{"compound": "Ag2ZnSiH8", "space_group": "P3m1", "method": "PBE", "electronic DOS in a window of about ±0.4 eV centered on the Fermi energy [states/eV per atom]": 0.134}